Simulation summary

Within RPBE//r²SCAN+rVV10, the reaction Li* + F* + Al(CH3)3(g) → Li vacancy + Li(CH3)(g) + AlF(CH3)2(g) at a top Li atom (originally bonded to 5 F) on (100) LiF (1.18 nm² surface cell) (remark: r2SCAN+rVV10 missed its lab check on which materials etch) is found to have an overall reaction energy per removed atom of 3.76 eV.